First-principles data

The etch step F2(g) → F (on a further Si and a further Si) + F (on its neighbour Si), with the surface's Si-Si parted (the first reaction of F2 near the Ge-Si dimer bond of (*Si)2(*SiF)GeF; Ge in place of the reacting Si atom) on Si(100)-(2×1), with one F on each dimer atom (1.18 nm² cell) was studied in r2SCAN+rVV10, where its F···F separation in the transition state, a bond that is broken equals 1.45 Å and its lower bound on ν‡, the imaginary frequency at the saddle point equals 129 cm⁻¹.